DFT results

RPBE-D3//r²SCAN+rVV10 predicts that CF<sub>3</sub>COOH adsorbed on silicon (100)-(2×1) terminated with one Cl per dimer atom (associative (non-dissociative) adsorption at 0.85 nm⁻²) (remark: not checked against measurements; at best metastable, as a reacted form is lower in r2SCAN+rVV10) has an adsorption energy (negative if bound) of -0.23 eV.

optB88-vdW//rev-vdW-DF2 predicts that the CH<sub>2</sub>C(OH)CHCO adsorbate on Ru(0001) (remark: the same calculation in rev-vdW-DF2 missed its lab check) has an adsorption energy (negative if bound) of -3.37 eV and a formation energy (against CH4(g), H2O(g) and H2(g)) of 3.53 eV.

optB88-vdW//rev-vdW-DF2 predicts that CH3NCH2 adsorbed on Si-terminated C54-TiSi2(111) (remark: the same calculation in rev-vdW-DF2 missed its lab check) has an adsorption energy (negative if bound) of -1.73 eV and a formation energy (against CH4(g), NH3(g) and H2(g)) of 1.32 eV.

rev-vdW-DF2 predicts that HCN/NiSi(010) (Ni/Si-terminated, axis convention b < a < c) (remark: this method missed its lab check) has an adsorption energy (negative if bound) of -1.77 eV and a formation energy (against CH4(g), NH3(g) and H2(g)) of 1.44 eV.